First-principles data

Ca2IrO4 [P-62m]; r2SCAN; calculated band gap 0.00 eV
MgIn2O4 [Imma]; r2SCAN; electronic permittivity by r2SCAN 3.99